bare α-Al2O3(0001), ordered monolayer of the amine C10H6F17N (R-NH2 → RNH2*, R = 1H,1H,2H,2H-perfluorodecyl), 3.41 molecules per nm², 2 per cell by rev-vdW-DF2 (remark: this kind of calculation missed its lab check; such changes were mostly too negative) => work function shift ΔΦ on coating (vacuum-level step, excluding band bending) -1.09 eV
clean Cu(111), ordered monolayer of the phosphonic acid C11H26NO3P (R-PO(OH)2 → RPO3H* + ½ H2, R = 11-aminoundecyl), 3.64 molecules per nm², 1 per cell by rev-vdW-DF2 (remark: this kind of calculation missed its lab check; such changes were mostly too negative) => coating-induced work function change -1.92 eV